crystal, symmetry, theory, enthalpy of formation [eV/atom]
BaLaCoO4, "P2_12_12_1, No. 19", r2SCAN+U, -2.69
Fr4USe4, "I-42m, No. 121", r2SCAN+rVV10, -1.35
Ca3Al4Si2, P-62m, r2SCAN, -0.40
HoYGeI2, "P3m1, No. 156", r2SCAN+rVV10, -1.44
BaMg2IrZn, P4/mmm, r2SCAN, -0.29
Ba3Sr3Ca, "C2/m, No. 12", r2SCAN, 0.04
NaCeAgS3, "P2_1/m, No. 11", r2SCAN, -1.42
HfTi3Cu2, P4mm, r2SCAN, -0.11